- trimethylsilylated α-cristobalite SiO$_{2}$(101) (2.4 OSiMe3/nm², 2.4 OH/nm²), surface Si atom (bonded to O and 2 C, and to O of the adsorbate; 1.3 Å below the adsorbate-free surface's top heavy atom) beside reacted acetone (turned into C4H9O (with CH3 from the slab, on Si)), coverage = 0.61/nm2: r2SCAN on r2SCAN+rVV10 geometries (remark: one of several forms of this termination; other products may be lower) Bader effective charge of silicon in the ground state 3.01 e, final-state partial charge on Si from Bader analysis, including the charge of the core hole 2.60 e